* Cd2Hg2ZnS5 (I-4m2), -0.5% biaxial strain in the (001) plane: Stillinger-Weber (force field) (remark: without LO-TO splitting) highest optical phonon frequency at Γ 432 1/cm
* Ti3Si (Pm-3n): PBEsol (remark: without LO-TO splitting) highest optical phonon frequency at Γ 319 1/cm
* PbSnS2 (R-3m): r2SCAN (remark: without LO-TO splitting) highest optical phonon frequency at Γ 229 1/cm
* Pt4Zn (I4/m): PBEsol (remark: without LO-TO splitting) highest optical phonon frequency at Γ 175 1/cm
* NbAg4 (I4/m), -3% biaxial strain in the (001) plane, other dimensions held: PBEsol (remark: without LO-TO splitting) highest optical phonon frequency at Γ 215 1/cm
* CuIn2Pt3 (P-3m1, no. 164): PBEsol (remark: without LO-TO splitting) highest optical phonon frequency at Γ 233 1/cm
* Rh9NbTa2 (P-3m1, no. 164): PET-OMat-S (machine-learned potential) (remark: without LO-TO splitting) highest optical phonon frequency at Γ 241 1/cm
* PdNb2Si2 (Immm, no. 71): PET-OMAD-S (machine-learned potential) (remark: without LO-TO splitting) highest optical phonon frequency at Γ 487 1/cm
* TiNb5W2Al4 (I4mm), +3.6% shear strain between [110] and [001]: PBEsol (remark: without LO-TO splitting) highest optical phonon frequency at Γ 337 1/cm
* ZrYF6 (Fm-3m, no. 225): vdW-DF-cx (remark: without LO-TO splitting) highest optical phonon frequency at Γ 547 1/cm
* K2RbFrOI2 (I4mm, no. 107): N12 (remark: without LO-TO splitting) highest optical phonon frequency at Γ 279 1/cm
* Pt2FeNb (P4/mmm, no. 123), using the NbZnPt2 cell parameters: PET-OMat-S (machine-learned potential) (remark: without LO-TO splitting) highest optical phonon frequency at Γ 168 1/cm